Computed values

compound, symmetry, theory, result
MnNi3Zn2, P4/mmm, r²SCAN, theoretical band-gap energy 0.0 eV
K2MgNp3O12, #12, r²SCAN, net spin moment 0.1 μB per atom
FeRuPtAl, #216, r²SCAN, "abs. cross section per particle volume (small sphere in water, 400–700 nm) 9.7 μm²/μm³; abs. cross section per particle volume (small sphere in water, 700–1350 nm) 4.4 μm²/μm³"
ScCu8Au3, #156, r²SCAN, interband part of Im ε(ω) at a photon energy of 3 eV 12; interband part of Im ε(ω) at a photon energy of 5 eV 5.5
KC8, Fddd, r²SCAN, G-modulus 78.6 GPa; modulus of elasticity 191 GPa; ν 0.21; density ρ 1.99 g/cm3; inverse volume compressibility 46.0 GPa; A^U 58
BiMnFeCmO6, #4, r2SCAN+U, magnitude of the Mn spin magnetic moment with spin-orbit coupling 2.77 Bohr magnetons; magnitude of the Fe spin magnetic moment with spin-orbit coupling 3.38 Bohr magnetons; Cm spin moment magnitude (with SOC) 6.19 Bohr magnetons; total ms (with SOC) 0.16 μB per formula unit
Rb3Ag2HgCl9, #164, r2SCAN+rVV10, spectral width of the indefinite-permittivity range 0.00 eV; average interband dielectric loss factor ε″ over the 800–2500 nm band 4.9
In4IBrCl2, #10, r2SCAN+rVV10 shifted to the HSE06 gap, nb(589 nm) 2.88; refractive index n at 22° from [100] (λ = 589 nm) 2.90; principal index of refraction at λ = 589 nm with vibration direction 13° from c 3.07